DFT results

When trigonal Ag₁₀In₆Ga (#162) is calculated with DFT-r2SCAN, the interband ε2 at 0.5 eV is 126, the interband ε2 at 0.75 eV is 66, the interband ε2 at 1 eV is 48, the interband ε2 at 1.25 eV is 36, the interband ε2 at 1.5 eV is 28 and the interband ε2 at 2 eV is 20.
When Sr2IrSi (R3m) is calculated with r2SCAN+rVV10, the worst-axis resistivity scaling figure of merit ρ0 × λ is 47.5 ×10⁻¹⁶ Ω m².
When hexagonal ScHfTi (#187) is calculated with DFT-r2SCAN, the magnitude of ms(Ti) with SOC is 0.60 Bohr magnetons and the total spin magnetization with SOC is 0.58 μB per formula unit.
When honeycomb layered Na₃Co₂SbO₆ is calculated with r2SCAN+U, the number of electrons in occupied 2p states per O atom is 5.2 and the barycentre of the filled part of the O 2p band referenced to the valence band edge Ev is -3.08 eV.
We ran DFT-r2SCAN on hexagonal Ti₅GaSb₃ (#193) and found that its number of electrons in occupied 3d states per Ti atom is 3.1, its centre of gravity of the occupied Ti 3d states with respect to the Fermi energy is -1.84 eV, its number of electrons in occupied 4s states per Ga atom is 1.2, its centre of gravity of the occupied Ga 4s states with respect to the Fermi energy is -7.02 eV, its number of electrons in occupied 4p states per Ga atom is 2.4 and its centre of gravity of the occupied Ga 4p states with respect to the Fermi energy is -3.42 eV.
When monoclinic Ni₈SbAs₂ (#12) is calculated with DFT-r2SCAN, the volume-normalized absorption cross section of a small nanosphere in water (400–700 nm) is 18 μm²/μm³ and the volume-normalized absorption cross section of a small nanosphere in water (700–1350 nm) is 4.8 μm²/μm³.
We ran r2SCAN+U on RbCe2Br6 (C2/c) and found that its mean Bader effective charge QB of Rb is 0.88 e, its mean Bader effective charge QB of Ce is 1.81 e and its mean Bader effective charge QB of Br is -0.75 e.
We ran DFT-r2SCAN on hexagonal SrRh₃Ge₂ (#191) and found that its volume-normalized absorption cross section of a small nanosphere in water (400–700 nm) is 22 μm²/μm³ and its volume-normalized absorption cross section of a small nanosphere in water (700–1350 nm) is 4.2 μm²/μm³.
We ran DFT-r2SCAN on MgWRh2 (P4/mmm) and found that its number of electrons in occupied 5d states per W atom is 4.8, its centre of gravity of the occupied W 5d states with respect to the Fermi energy is -3.02 eV, its number of electrons in occupied 4d states per Rh atom is 8.4 and its centre of gravity of the occupied Rh 4d states with respect to the Fermi energy is -2.81 eV.
When NH4PH2Se2 (Cmme) is calculated with r2SCAN+rVV10, the electron effective mass is 0.39 m_0.
We ran DFT-r2SCAN on hexagonal HfZrCu₂Ga₂ (#187) and found that its number of electrons in occupied 5d states per Hf atom is 3.1, its centre of gravity of the occupied Hf 5d states with respect to the Fermi energy is -2.42 eV, its number of electrons in occupied 4d states per Zr atom is 3.1, its centre of gravity of the occupied Zr 4d states with respect to the Fermi energy is -2.05 eV, its number of electrons in occupied 3d states per Cu atom is 9.6 and its centre of gravity of the occupied Cu 3d states with respect to the Fermi energy is -3.59 eV.
When monoclinic La₂SnBi₆ (#12) is calculated with r2SCAN+rVV10, the computed E_gap is 0.00 eV.
We ran DFT-r2SCAN on hexagonal Ce₇Ni₃ (#186) and found that its number of electrons in occupied 5d states per Ce atom is 2.4, its centre of gravity of the occupied Ce 5d states with respect to the Fermi energy is -1.53 eV, its number of electrons in occupied 4f states per Ce atom is 1.1, its centre of gravity of the occupied Ce 4f states with respect to the Fermi energy is -0.42 eV, its number of electrons in occupied 3d states per Ni atom is 8.8 and its centre of gravity of the occupied Ni 3d states with respect to the Fermi energy is -2.31 eV.
We ran DFT-HSE06 on trigonal Cs₃K₂NpF₉ (#164) and found that its computed E_gap is 4.19 eV.
When tetragonal Sc₄Mg₅Zr (#123) is calculated with DFT-r2SCAN, the mean Bader effective charge QB of Sc is 0.94 e, the mean Bader effective charge QB of Mg is -0.29 e and the mean Bader effective charge QB of Zr is -2.32 e.
We ran r2SCAN+rVV10 on trigonal Cs₃KCd₂Cl₈ (#164) and found that its average volume per atom is 34.8 A^3/atom.